Q: What does PBEsol on HSE06 geometries give for a complex of a substitutional Zn atom and a substitutional Bi atom in Si-I (charge 0, spin 1/2, about Cs symmetry, nucleus: Zn with 3 Si at 2.33 to 2.44 Å and 1 Bi at 2.66 Å, part of the defect, 2.44 Å from the atom with the most spin) (remark: probably depends on the cell's size)?
A: The ⁶⁷Zn quadrupolar coupling constant C_Q is -31.4 MHz and the spin-up minus spin-down electron count in the atom's Voronoi cell is 0.077 electrons.

Task: estimate the DD-PBE0 on HSE06 geometries result for a complex of O-site S and Zn-site Cu in wurtzite ZnO (space group P63mc, No. 186) (charge 0, spin 1/2, about Cs symmetry, nucleus: Zn with 3 O at 1.96 Å and 1 S at 2.25 Å, 3.66 Å from the atom with the most spin, mean of 2 alike).
Answer: ⁶⁷Zn quadrupolar coupling constant C_Q 8.23 MHz and spin-up minus spin-down electron count in the atom's Voronoi cell 0.002 electrons

Task: estimate the DD-PBE0 on HSE06 geometries result for Y-site Zn in C-type Y2O3 (charge 0, spin 1/2, on the Y site with 6 O at a mean 2.28 Å, about C1 symmetry, nucleus: Zn with 4 O at 2.00 to 2.21 Å, part of the defect, 2.86 Å from the atom with the most spin) (remark: a lower, rearranged state exists; the sign means little, as η is near 1).
Answer: ⁶⁷Zn quadrupolar coupling constant C_Q 7.65 MHz

Task: estimate the DD-PBE0 on HSE06 geometries result for Ge-site Zn in rutile GeO2 (space group P42/mnm, No. 136) (charge +1, spin 3/2, about C2h symmetry, nucleus: Zn with 6 O at 1.95 to 2.06 Å, part of the defect, 2.06 Å from the atom with the most spin).
Answer: ⁶⁷Zn quadrupolar coupling constant C_Q -19.7 MHz and spin-up minus spin-down electron count in the atom's Voronoi cell 0.169 electrons

Task: estimate the r²SCAN on HSE06 geometries result for a complex of Ga-site Zn and Ga-site Mn in wurtzite GaN (charge +1, spin 1, about Cs symmetry, nucleus: Zn with 4 N at 1.99 to 2.18 Å, part of the defect, 3.24 Å from the atom with the most spin).
Answer: ⁶⁷Zn quadrupolar coupling constant C_Q 30.6 MHz and spin-up minus spin-down electron count in the atom's Voronoi cell 0.005 electrons

Task: estimate the DD-PBE0 on HSE06 geometries result for Fe on Ga's site next to Zn on Ga's site in β-Ga2O3 (space group C2/m) (charge 0, spin 2, on the Ga site with 4 O at a mean 1.84 Å and the Ga site with 6 O at a mean 2.00 Å, about C1 symmetry, nucleus: Zn with 4 O at 1.90 to 2.03 Å, part of the defect, 3.37 Å from the atom with the most spin).
Answer: ⁶⁷Zn quadrupolar coupling constant C_Q 22.6 MHz and spin-up minus spin-down electron count in the atom's Voronoi cell 0.003 electrons

Task: estimate the HSE06 result for Ga-site Re in monoclinic InGaZnO4 (space group P2/m, No. 10) (Ga and Zn ordered in rows, charge +2, spin 1, about Cs symmetry, nucleus: Zn with 4 O at 1.93 to 2.07 Å, 3.29 Å from the atom with the most spin, mean of 2 alike).
Answer: ⁶⁷Zn quadrupolar coupling constant C_Q 14.6 MHz, nuclear quadrupole coupling asymmetry η 0.58, spin-up minus spin-down electron count in the atom's Voronoi cell 0.005 electrons, local s-channel spin population (PAW-sphere projection) 0.003 electrons and p-orbital spin population in the atom's PAW sphere 0.002 electrons